Formula	System	Method	Remark	E_B(Zr 3d5/2) − E_B(substrate Zr 3d5/2) [eV]
hydroxylated m-ZrO2(001) at a bridging OH coverage of 7.5 nm⁻²	surface Zr atom (bonded to 6 O, and to O of the adsorbate; 1.1 Å below the adsorbate-free surface's top heavy atom) beside reacted acetic acid (split into C2H3O2 (on Zr) and H (on O)), adsorbed at a surface density of 0.93 × 10¹⁴ per cm²	HSE06 ΔSCF on r²SCAN+rVV10 geometries	its lab check passed, but had no case like this; other products may be lower; less sure for a transition metal in a compound	0.38